We ran r²SCAN-D4/SMD//B3LYP-D4 with no outer waters on the aqueous conversion of [In(NO3)(H2O)5]²⁺ (octahedral, singlet, ligand bound by 1 O) to [In(NO3)(H2O)6]²⁺ (capped trigonal prismatic, singlet, ligand bound by 1 O) (balanced by liquid water; ligand, in any protonation state: nitrate) (remark: not checked against measurements) and found that its standard Gibbs energy change at 25 °C is 6.1 kJ/mol.
When a single Cu adatom at an A-type step on Cu(111) with Ru in every other edge site is calculated with GGA-PBEsol (remark: the added element's arrangement is assumed), the distance to the nearest Cu atom (at the step's foot) is 2.37 Å, the Bader charge (at the step's foot) is 0.03 e and the magnitude of its Hirshfeld spin moment (at the step's foot) is 0.00 μB.
When the reaction C2H5O* + H2 → EtOH + H* at a full inhibitor layer of ethanol (bound by EtOH + OH* → C2H5O* + H2O; 4.1 per nm²) on a-TiO2 (4.1 OH/nm²) (1.46 nm² periodic slab model) is calculated with r²SCAN+rVV10 (remark: one patch of a glass that a learned potential made), the Bader charge of the reacting Ti atom at the transition state is 2.29 e and the Bader charge of the reacting O atom at the transition state is -1.16 e.
When an isolated pair of neutral F and Nb atoms (lowest electronic state found, relative to the separate atoms) is calculated with scalar-relativistic PBE0 (remark: not checked against measurements), the interaction energy (0.5 Å apart) is 753.5 eV, the interaction energy (0.6 Å apart) is 424.0 eV, the interaction energy (0.7 Å apart) is 236.4 eV, the interaction energy (0.8 Å apart) is 133.2 eV, the interaction energy (0.9 Å apart) is 76.81 eV and the interaction energy (1 Å apart) is 44.85 eV.